{"formula": "Ca5Co2O24Se8Tl", "sg": "C2", "xc": "r²SCAN+U", "mass density [g/cm3]": 3.93, "decomposition energy (negative if stable) [meV/atom]": 17}
{"formula": "BaLa2SSe4Zn", "sg": "I4/mcm", "xc": "HSE06", "computed direct gap E_g^dir [eV]": 1.90}
{"formula": "S24Sc4Zr9", "sg": "P-31m", "case": "(0001)-oriented surface", "xc": "r²SCAN+rVV10", "remark": "may be polar", "surface energy σ [J/m^2]": 0.37}
{"formula": "C16MnNb15", "sg": "Im-3m", "xc": "PBEsol", "mass density [g/cm3]": 7.82, "decomposition energy (negative if stable) [meV/atom]": 63, "density of states at the Fermi level [per eV per atom]": 0.41}
{"formula": "RhV26N27", "sg": "P-6m2", "xc": "r2SCAN", "computed band gap [eV]": 0.00}
{"formula": "C4GeSi3", "sg": "I-42m", "case": "H interstitial", "xc": "the study of a defect (r²SCAN, against HSE06's band edges)", "defect formation energy E_f (E_F at midgap, most favorable chemical potentials) [eV]": 2.50}
{"formula": "KLuO4Zr", "sg": "P-42_1m", "xc": "HSE06", "computed direct gap E_g^dir [eV]": 5.19}
{"formula": "AlKTe2", "sg": "I-42d", "xc": "r²SCAN+rVV10", "magnetic moment per atom [μ_B/atom]": 0.00}